Computed values

MS0 run on Y4TeSe2 (space group R-3m), V_{Y}^{0} (6-fold site), 28-atom supercell finished: density of states within about 0.4 eV of the Fermi level = 0.597 states/eV per atom
r2SCAN run on Hf4Cr2CN5 (space group P-3m1) finished: density of states within about 0.4 eV of the Fermi level = 0.250 states/eV per atom, spin polarisation near the Fermi level = -13.65 %, largest spin moment on one atom = 2.507 μB
r2SCAN run on SrLaCoH6 (space group F-43m), neutral La interstitial, 36-atom cell finished: density of states within about 0.4 eV of the Fermi level = 0.110 states/eV per atom, spin polarisation near the Fermi level = 36.71 %, largest spin moment on one atom = 1.518 μB
r2SCAN-L run on NbVMo2B4 (space group Amm2), Ga_{B} (site 1 of 3), 1-in-12 replacement finished: density of states within about 0.4 eV of the Fermi level = 0.446 states/eV per atom
HSE06 run on MgLaSb2 (space group P4/nmm), V_{Sb}^{0} (4-fold site), 32-atom supercell finished: density of states within about 0.4 eV of the Fermi level = 0.373 states/eV per atom
PBEsol run on CaPt2B2C (space group I4/mmm), neutral C vacancy, 30-atom cell finished: density of states within about 0.4 eV of the Fermi level = 0.190 states/eV per atom
r2SCAN run on RhNiPt3 (space group Cm) (remark: doubtful: the average over energy may be far from the value at the Fermi level itself, and can even change the other way) finished: density of states within about 0.4 eV of the Fermi level = 1.192 states/eV per atom
r2SCAN+rVV10 run on W3VS5Se3 (space group Pm), Vac_{Se}^{0} (site 1 of 3), 24-atom supercell finished: density of states within about 0.4 eV of the Fermi level = 0.305 states/eV per atom